First-principles data

Calculations on NbMoN$_2$ [P-6m2] with DFT (PBE) yield an elastic constant C13 of 194.6 GPa, an elastic constant C33 of 593.4 GPa and an elastic constant C44 of 96.35 GPa. Calculations on ordered Mg$_{0.5}$Zn$_{0.5}$Se(11-20) surface [R3m] (slab thickness = 8.2 Å) with DFT (PBEsol) yield a calculated smallest direct gap of 2.262 eV. With DFT-LDA, we obtain for $\mathrm{H_{i}}^{×}$ in TaWMo$_2$Se$_8$ [P-6m2] (36-site supercell) a density of states within about 0.4 eV of the Fermi level of 0.297 states/eV per atom. Calculations on Ti$_4$NbN$_5$ [C2/m] with r2SCAN meta-GGA yield a lattice constant a of 10.04 Å, a lattice constant b of 3.017 Å and a lattice constant c of 7.423 Å. With DFT (PBE), we obtain for W$_2$Mo(010) surface [Fmmm] (slab thickness = 6.7 Å) a work function of 4.88 eV. With r2SCAN meta-GGA, we obtain for $\mathrm{V_{Sc}}^{×}$ in ScAlO$_3$ [R-3] (40-site supercell) a net spin moment of the cell of 3 μB and a largest spin moment on one atom of 0.449 μB. With MACE-MPA-0 (machine-learned potential), we obtain for a 2D form of Bi$_6$Sb$_2$Se$_{11}$S an energy of mixing from Bi3SbSe6 and Bi3SbS6 as such sheets of 0.582 meV/atom. Calculations on Li$_8$SeS$_3$O$_{16}$ [P1] with DFT (PBEsol) yield a mean electron effective mass of 1.71 m_e.